DFT results

HSE gives monoclinic Ba2SrCaS4 (P2/m) (under uniaxial strain of +0.75% in the [100] direction) an average volume per atom of 29.1 Å³/atom.
GGA-PBEsol predicts that monoclinic MgVO2 (C2/m) has a maximum local spin moment of 2.163 μB, a Voigt–Reuss–Hill shear modulus of 109.5 GPa, a Young's modulus (Voigt–Reuss–Hill average) of 268.9 GPa, a Hill-averaged Poisson ratio of 0.227, a polycrystalline longitudinal sound velocity of 8.047 km s⁻¹ and an isotropic aggregate V_S of 4.780 km s⁻¹.
r2SCAN+SOC predicts that LaPdSn (P-6m2) has a density of electronic states g(E) within roughly 0.2 eV on either side of the Fermi level of 0.423 states/eV per atom and a mean Fermi speed of 5.038 10⁵ m/s.
PBEsol+DMFT gives orthorhombic SmNi2P2 (Fmmm) a largest long-lived d-shell local moment in the paramagnetic state of 0.000 μB, a largest instantaneous d-shell magnetic moment of 0.971 μB and a quasiparticle mass enhancement factor m*/m_b of 1.152.